Computed values

dissociation of adsorbed SiH3CH3 into adsorbed CH3 and SiH3 on the Si-terminated (112) surface of tetragonal MoSi2 carrying 1.8 C6H6 per nm², A = 1.65 nm² / harmonic transition-state theory on RPBE//rev-vdW-DF2 (remark: an adsorbed state may be short-lived) / log10 kb (s⁻¹ per site, unit coverages) at 300 °C -8.2
reaction Si2H6* → 2 SiH3* on Ni/Si-terminated NiSi(111) precovered with 1.9 Me-amd per nm², 1.54 nm² cell, Me-amd: N,N'-dimethylacetamidinate / harmonic transition-state theory on rev-vdW-DF2 (remark: this method missed its lab check on clean surfaces' barriers; the layer rearranges into a higher form than its reference, and a lower one may exist; the search may have missed a lower arrangement of the layer; the barrier may be far too high, as the top wasn't joined to the reactant; getting through the layer probably has a higher barrier; no saddle, as the path falls straight to the products) / log10 kb (s⁻¹ per site, unit coverages) at 300 °C -1.0
reaction SiH3CH3* → CH3* + SiH3* on Ru/Si-terminated CsCl-type RuSi(110) precovered with 6.2 CO per nm², A = 0.97 nm² / harmonic transition-state theory on RPBE//rev-vdW-DF2 (remark: the surface itself rearranges) / log10 kb (s⁻¹ per site, unit coverages) at 300 °C 0.4 / log10 of the reactive sticking probability at 300 °C, assuming no blocking by the layer -20.1
H2* splitting into 2 H* on Ru(10-15) precovered with 1.8 dmbd per nm², 1.69 nm² cell, dmbd: 2,3-dimethylbutadiene / harmonic transition-state theory on rev-vdW-DF2 (remark: this method missed its lab check on clean surfaces' barriers; no saddle was found on the path) / log10 kb (s⁻¹ per site, unit coverages) at 300 °C 6.9 / log10 of the reactive sticking probability at 300 °C, assuming no blocking by the layer 0.0